formula, symmetry, system, experiment, theory, remark, result
Hf3TaSn2, P-3m1, -, -, hybrid DFT (HSE06), -, calculated VBM–CBM gap 0.00 eV
Nb3SnS6, P6_322, -, -, DFT (PBEsol), -, density of states within about 0.4 eV of the Fermi energy 0.330 states/eV per atom
SnSi4Ge4C, Cm, "+2.25% equibiaxial strain in (100), other strain components zero", -, GFN1-xTB (tight binding), -, calculated VBM–CBM gap 0.00 eV
InGa2NAs2, P3m1, -, -, PBEsol+D3(BJ), doubtful: it includes the strain energy of another functional's geometry, formation energy 0.05 eV/atom
SrCu2SiS4, P-421m, -, -, DFT (PBEsol), -, density of states within about 0.4 eV of the Fermi energy 0.516 states/eV per atom; energy difference ΔE with respect to the I-42m ordered configuration 296.5 meV/atom
Fe5CoNi6, Cmmm, -, -, PET-OMat-S (machine-learned potential), -, minimum optical phonon frequency ω_min at the Γ point (imaginary modes negative) 142.3 cm-1
Ba6Tc2N6O, R-3, -, -, DFT (PBEsol), doubtful, density of states within about 0.4 eV of the Fermi energy 0.599 states/eV per atom
SnSi3C2Ge2, Cm, -, -, DFT (r2SCAN), -, cell volume per atom 16.1 Å3/atom
SrFe2Se4, I4/m, "+2.4% biaxial strain in the (001) plane, other dimensions held", -, DFT (r2SCAN), -, density of states within about 0.2 eV of the Fermi energy 0.486 states/eV per atom; spin polarization around the Fermi energy 84.78 %; max. atomic spin moment ms 2.846 μ_B
MgGe2, P6/mmm, -, -, DFT (r2SCAN), -, cell volume per atom 18.9 Å3/atom
Sr2Au3AlSi4, P-4m2, -, -, SevenNet-l3i5 (machine-learned potential), -, shear modulus (VRH average) 21.80 GPa; Young's modulus E in the Hill approximation 60.32 GPa; c11 109.6 GPa; c12 64.78 GPa; c13 77.00 GPa; c33 124.5 GPa
Fe5Co2Ni, R3m, -, -, PET-OMat-S (machine-learned potential), -, cell volume per atom 11.4 Å3/atom
Mn4Pt4Ni, I4/mmm, -, -, DFT (PBEsol), not the ground state, net magnetization 1.62 Bohr magnetons per atom
MgBeSi2As4, I-4, "(001) biaxial strain, ε = -2%", -, DFT (r2SCAN), -, cell volume per atom 20.7 Å3/atom
Hf2NiSi2, C2/m, -, -, DFT (r2SCAN), -, formation energy -0.90 eV/atom
Al6O, R-3m, lattice parameters set to Ga6O values, -, DFT (r2SCAN), without LO-TO splitting, highest-frequency Γ mode without LO–TO splitting 698 cm-1
Ba2ZnWO6, Fm-3m, -, -, hybrid DFT (HSE06), -, calculated lowest direct bandgap 4.394 eV
Ba2AlNbO6, Fm-3m, "(111) biaxial strain, ε = -1%", -, SevenNet-l3i5+D3(BJ) (machine-learned potential), -, elastic strain energy 3.010 meV/atom; half-trace of the in-plane stress tensor (compression negative) -3.807 GPa
Cs2Cd2PBi, P4mm, -, -, hybrid DFT (HSE06), -, calculated lowest direct bandgap 0.517 eV
CdZnSe2, P3m1, "(0001) biaxial strain, ε = -1.2%", -, DFT (PBEsol), -, cell volume per atom 24.9 Å3/atom
SrNiIn, Pnma, -, -, MACE-MPA-0 (machine-learned potential), -, shear modulus (VRH average) 21.86 GPa; Young's modulus E in the Hill approximation 56.28 GPa; isotropic Poisson ratio (VRH) 0.287; polycrystalline longitudinal sound velocity 3.481 km/s; isotropic aggregate VS 1.901 km/s; Debye temperature (elastic) 219.1 K
Sb2S3, P2_1/m, -, "Sb2S3 (Pnma): smallest direct gap = 1.72 eV (single crystal, optical absorption)", PBEsol+D3(BJ), -, calculated lowest direct bandgap 0.983 eV
La2TiN2Se2, I4/mmm, -, -, DFT (r2SCAN), -, formation energy -2.06 eV/atom
Mn5Pt, Pmmm, -, -, SevenNet-l3i5 (machine-learned potential), -, formation energy -0.06 eV/atom